At the rev-vdW-DF2 level, a 2D sheet of AgHS (#39) (2 layers thick) shows an ionisation energy of 5.30 eV.
At the N12 level, LaInO (P4/nmm) shows a DOS within ~0.4 eV of EF of 0.442 states/eV per atom.
According to HSE, Co replacing Ni (14-fold site) in Ni2Ge (#194) (1-in-24 replacement) has a DOS within ~0.4 eV of EF of 0.404 states/eV per atom.
At the rev-vdW-DF2 level, BaAl2Sn2 (P4/nmm) (remark: doubtful: it includes the strain energy of another functional's geometry) shows a ΔHf of -0.33 eV per atom.
At the LDA level, the (100) surface of Ta3NbV (C2/m) (19.8 Å film) (remark: doubtful: it includes the strain energy of another functional's geometry) shows an E_surf of 3.07 J/m2.
According to BEEF-vdW, Ni5Sn (#65) (remark: doubtful: it includes the strain energy of another functional's geometry) has a ΔHf of -0.06 eV per atom.
According to SOGGA, As replacing Se (next to 3 Cu and 1 Si) in Cu2SiSe3 (#44) (1-in-15 replacement) has a DOS within ~0.4 eV of EF of 0.206 states/eV per atom.
At the r²SCAN+D3(BJ) level, Sn substituting for Sb (site 1 of 4) in Ga5Al3As4Sb4 (Cm) (1 in 8) (remark: doubtful: the moment doesn't fit the electron count, so bands are partly filled on this k-mesh) shows a calculated energy separation between the highest filled and lowest empty states of 0.000 eV.
According to HSE03, N replacing C (site 2 of 7) in TaSi6C7 (#160) (x_N = 14.3%) has a DOS within ~0.4 eV of EF of 0.135 states/eV per atom.
At the LDA level, a (110) thin film of RhNiCuGa (thickness ~8 Å, Au replacing the outermost Cu atoms) (remark: doubtful) shows a workfunction of 5.42 eV.
At the MACE-MPA-0 (machine-learned potential) level, Cu replacing Au in Ti3Co2Au3 (#189) (1-in-9 replacement) shows a substitution energy of 0.47 eV.
According to MACE-MPA-0 (machine-learned potential), Ga6As5Sb (#8) has a ΔHf of -0.18 eV per atom.
At the LDA level, the CoFe(010) surface (#67) (d_slab = 5.9 Å) shows a DOS within ~0.2 eV of EF of 1.089 states/eV per atom, a spin polarisation in the vicinity of the Fermi level of -65.19 % and a maximum spin magnetic moment on a single atom of 2.690 Bohr magnetons.
According to CHGNet 0.3.0 (machine-learned potential), Ca4CoNiO6 (#12) has a bulk modulus B of 88 GPa.
At the r²SCAN level, Ru replacing Fe in FeCo5 (#189) (1-in-6 replacement) (remark: doubtful) shows a total magnetization of the cell of 66.4 Bohr magnetons.
According to vdW-DF2, the HfZrO(11-20) surface (#156) (d_slab = 8.1 Å) has a workfunction of 3.59 eV.